Simulation summary

monoclinic Ge2Ni4PtSiTi4 (Pm) was studied in PBE, where its D(E) averaged from about 0.4 eV below to about 0.4 eV above EF equals 0.737 states/eV per atom and its ΔH_mix relative to Ti2Ni2GeSi (Pmn21) and Ti2Ni2GePt (Pmn21) equals 1.560 meV/atom.
Ag3In3Sn2 (P3m1) was studied in PBE, where its D(E) averaged from about 0.4 eV below to about 0.4 eV above EF equals 0.398 states/eV per atom.
Within PBE, neutral antisite nickel on the lithium sublattice (Ni_{Li}) (next to 4 In and 4 Li) in cubic InLi2Ni (F-43m) (32-atom supercell) is found to have a D(E) averaged from about 0.4 eV below to about 0.4 eV above EF of 0.447 states/eV per atom.
Cd substituting for Al in Ti2GaAl (Pmmm) (12.5% Cd) was studied in PBEsol, where its D(E) averaged from about 0.4 eV below to about 0.4 eV above EF equals 0.829 states/eV per atom.
trigonal HfN3TiZr (P3m1) was studied in PBEsol, where its D(E) averaged from about 0.4 eV below to about 0.4 eV above EF equals 0.350 states/eV per atom.
Within PBEsol, Sb substituting for Si (next to 4 Ni, 1 Pd, 1 Pt and 4 Si) in PtPd2NiSi4 (P4mm) (under -2.4% of biaxial strain in the (001) plane, 12.5% Sb) is found to have a D(E) averaged from about 0.4 eV below to about 0.4 eV above EF of 0.299 states/eV per atom.
Within PBEsol, a neutral W vacancy in WRuO4 (P-421m) (24-atom cell) is found to have a D(E) averaged from about 0.4 eV below to about 0.4 eV above EF of 0.336 states/eV per atom.
Sn substituting for Sb (site 2 of 3) in In6PSb5 (P-3m1) (6.67% Sn) was studied in SCAN (remark: doubtful: the k-mesh, or the interpolation on it, may be too coarse), where its D(E) averaged from about 0.4 eV below to about 0.4 eV above EF equals 0.515 states/eV per atom.